Simulation summary

Task: estimate the r2SCAN+rVV10 result for Ba3Pd2As3 [Cmcm, No. 63].
Answer: formation energy -1.1 eV per atom

Task: estimate the r2SCAN meta-GGA result for CaAlSi2 [P-3m1, No. 164].
Answer: formation energy -0.4 eV per atom